Mg2CoO4 (Fd-3m) / r2SCAN+U / nearest neighbours (Co–O): 1.82 Å / nearest neighbours (Mg–O): 2.07 Å
MnTh2N4 (I4/mmm) / DFT-r2SCAN / nearest neighbours (Mn–N): 1.90 Å / nearest neighbours (Th–N): 2.37 Å
LiPuAsO (P4/nmm) / DFT-r2SCAN / nearest neighbours (Pu–O): 2.31 Å / nearest neighbours (Li–As): 2.58 Å
ordered NaHg0.5Zn0.5Br3 (R32) / r2SCAN+rVV10 / nearest neighbours (Zn–Br): 2.34 Å / nearest neighbours (Hg–Br): 2.55 Å / nearest neighbours (Na–Br): 2.89 Å
HfNbCAs (P-6m2) / DFT-r2SCAN / nearest neighbours (Nb–C): 2.28 Å / nearest neighbours (Hf–C): 2.29 Å / nearest neighbours (Nb–As): 2.66 Å / nearest neighbours (Hf–As): 2.71 Å
ScNi6Sn6 (P6/mmm) / DFT-r2SCAN / nearest neighbours (Ni–Sn): 2.61 Å / nearest neighbours (Sc–Sn): 2.81 Å
NbRhIrGa (I-4m2) / DFT-r2SCAN / nearest neighbours (Nb–Ir): 2.73 Å / nearest neighbours (Nb–Rh): 2.73 Å / nearest neighbours (Rh–Ga): 2.73 Å
Hf2Pt2InBi (I-42d) / DFT-r2SCAN / nearest neighbours (Hf–Pt): 2.72 Å / nearest neighbours (Pt–In): 2.76 Å / nearest neighbours (Pt–Bi): 2.79 Å
KTeOF3 (P4_2/n) / DFT-r2SCAN / nearest neighbours (Te–O): 1.92 Å / nearest neighbours (Te–F): 2.01 Å / nearest neighbours (K–F): 2.62 Å
Pt5TlSi (P4/mmm) / DFT-r2SCAN / nearest neighbours (Pt–Si): 2.45 Å / nearest neighbours (Pt–Tl): 2.81 Å
wurtzite HgSe (P63mc) / r2SCAN+rVV10 / nearest neighbours (Hg–Se): 2.66 Å
BaNi2Rh (R3m) / DFT-r2SCAN / nearest neighbours (Ni–Ni): 2.44 Å / nearest neighbours (Ni–Rh): 2.45 Å / nearest neighbours (Ba–Ni): 2.92 Å
CsTlTcBr6 (C2) / r2SCAN+rVV10 / nearest neighbours (Tc–Br): 2.52 Å / nearest neighbours (Tl–Br): 3.19 Å / nearest neighbours (Cs–Br): 3.51 Å
PdClF2 (P1) / DFT-r2SCAN / nearest neighbours (Pd–F): 1.95 Å / nearest neighbours (Pd–Cl): 2.27 Å
C12H19NNiSi (P-1) / r2SCAN+rVV10 / nearest neighbours (H–C): 1.08 Å / nearest neighbours (N–C): 1.18 Å / nearest neighbours (C–C): 1.41 Å / nearest neighbours (Ni–C): 1.72 Å / nearest neighbours (Si–C): 1.87 Å
FeCoPd4 (C2/m) / DFT-r2SCAN / nearest neighbours (Co–Pd): 2.66 Å / nearest neighbours (Fe–Pd): 2.66 Å
Gd2Co3Si5 (Ibam) / DFT-r2SCAN / nearest neighbours (Co–Si): 2.28 Å / nearest neighbours (Gd–Si): 2.84 Å
Pd9In2Sb (P4/mmm) / DFT-r2SCAN / nearest neighbours (Pd–In): 2.81 Å / nearest neighbours (Pd–Pd): 2.82 Å / nearest neighbours (Pd–Sb): 2.82 Å
Hf3Cu4Sn4 (I-42m) / DFT-r2SCAN / nearest neighbours (Cu–Sn): 2.61 Å / nearest neighbours (Hf–Cu): 2.62 Å
TlIrH2Cl8 (P-1) / r2SCAN+rVV10 / nearest neighbours (H–Cl): 1.46 Å / nearest neighbours (Ir–Cl): 2.33 Å / nearest neighbours (Tl–Cl): 2.60 Å
Ti4CrBi2 (I4/mcm) / DFT-r2SCAN / nearest neighbours (Ti–Cr): 2.53 Å / nearest neighbours (Ti–Bi): 2.90 Å
dhcp FeH (P6_3/mmc) / DFT-r2SCAN / nearest neighbours (Fe–H): 1.88 Å
Pd12AlSn3 (P4/mmm) / DFT-r2SCAN / nearest neighbours (Pd–Al): 2.72 Å / nearest neighbours (Pd–Pd): 2.72 Å / nearest neighbours (Pd–Sn): 2.81 Å
Ti4Al3 (P6/mmm) / DFT-r2SCAN / nearest neighbours (Ti–Ti): 2.27 Å / nearest neighbours (Al–Al): 2.57 Å / nearest neighbours (Ti–Al): 2.88 Å
HgP2 (C2/m) / r2SCAN+rVV10 / nearest neighbours (P–P): 2.21 Å / nearest neighbours (Hg–P): 2.49 Å
LaMgInSe3 (Cmcm) / r2SCAN+rVV10 / nearest neighbours (Mg–Se): 2.53 Å / nearest neighbours (La–Se): 3.00 Å / nearest neighbours (In–Se): 3.36 Å
Y5Al2Te (I4/mcm) / DFT-r2SCAN / nearest neighbours (Al–Al): 2.84 Å / nearest neighbours (Y–Al): 3.07 Å / nearest neighbours (Y–Te): 3.30 Å
Zr5Al3P (P6_3/mcm) / DFT-r2SCAN / nearest neighbours (Zr–P): 2.57 Å / nearest neighbours (Zr–Al): 2.91 Å / nearest neighbours (Zr–Zr): 2.96 Å
LaHoPdTe3 (P2_1/m) / r2SCAN+rVV10 / nearest neighbours (Pd–Te): 2.71 Å / nearest neighbours (Ho–Te): 2.93 Å / nearest neighbours (La–Te): 3.17 Å
SrAg7F12 (Cm) / DFT-r2SCAN / nearest neighbours (Ag–F): 2.10 Å / nearest neighbours (Sr–F): 2.50 Å
Ag2AuZn6 (C2/c) / DFT-r2SCAN / nearest neighbours (Zn–Zn): 2.61 Å / nearest neighbours (Au–Zn): 2.65 Å / nearest neighbours (Ag–Zn): 2.70 Å
YCu2Te3 (C2/m) / r2SCAN+rVV10 / nearest neighbours (Cu–Te): 2.57 Å / nearest neighbours (Y–Cu): 2.97 Å